DFT results

formula	symmetry	functional	remark	magnetization M [Bohr magnetons per atom]
Ca$_{2}$Sc$_{2}$S$_{5}$	Cmcm	r²SCAN+rVV10	-	0.00
Rb$_{3}$Mn$_{2}$Pd$_{2}$F$_{12}$	Pmm2	r²SCAN+U	the magnetic order is undecided	0.47
Fe$_{3}$Al$_{3}$O$_{6}$(BO$_{3}$)$_{2}$	P2$_{1}$/m	DFT-r2SCAN	-	0.00
CuScS2	R-3m	r²SCAN+rVV10	-	0.00
Li$_{5}$Mg$_{2}$B$_{3}$N$_{6}$	P3m1	DFT-r2SCAN	-	0.00
RbNiSnO$_{4}$	P2$_{1}$/m	DFT-r2SCAN	-	0.14
Be2CrF6	I4/m	r²SCAN+U	-	0.00
Bi$_{2}$CoMnO$_{6}$	R3	DFT-r2SCAN	-	0.00
Cd$_{4}$OF$_{6}$	P$\bar{4}$3m	DFT-r2SCAN	-	0.00
Th3Si4I2	P-3m1	r²SCAN+rVV10	-	0.00
La$_{4}$Mo$_{2}$O$_{9}$	I$\bar{4}$	DFT-PBE	-	0.00
Li2SnF6	P-31m	r²SCAN+rVV10	-	0.00
SrHgSiS$_{4}$	I$\bar{4}$	r²SCAN+rVV10	-	0.00
FeSn$_{2}$F$_{6}$	C2	r²SCAN+U	-	0.00
ReAlSi	I4mm	DFT-r2SCAN	-	0.00
Li$_{7}$P$_{5}$	Cm	LAK	-	0.00